Computed values

[PBE+D3(BJ)] (0001)-oriented beta-silicon nitride surface, 7.3 Å film: electron affinity = 4.03 eV [measured: Si3N4 (amorphous): electron affinity 2.1 eV]
[PBE] (110)-oriented Sn2Cd2Ni3 surface in No. 12, 8.0 Å film: γ_surf = 0.92 J m-2
[AM05] AlGa3N4 in No. 156 (remark: doubtful: it includes the strain energy of another functional's geometry): heat of formation = -0.86 eV per atom
[r2SCAN] CuPt-ordered InGaSb2 in R3m, (11-20) surface, 11.4 Å film: ionization potential (IP) = 4.73 eV